Calculated properties

rhombohedral Pb4Se2SnTe3 (#166) ((0001)-plane biaxial strain: +2.25%) was studied in HSE06, where its lattice parameter a equals 4.585 Å, its cell parameter along the c axis equals 53.70 Å, its volumetric mass density equals 7.582 g/cm^3, its nearest-neighbor distance averaged over all atoms equals 3.179 Å, its shortest Sn nearest-neighbour distance equals 3.089 Å and its maximum distance from Sn to its first-shell neighbors equals 3.089 Å.
rhombohedral C4Nb2TiW (#160) was studied in r2SCAN, where its elastic stiffness coefficient c33 equals 560.0 GPa, its elastic stiffness coefficient c44 equals 232.9 GPa, its Poisson's ratio (Hill) equals 0.224, its longitudinal sound speed in the polycrystalline material equals 8.167 km/s, its S-wave velocity of the polycrystalline material equals 4.874 km/s and its Debye temperature ΘD from the average sound velocity equals 728.0 K.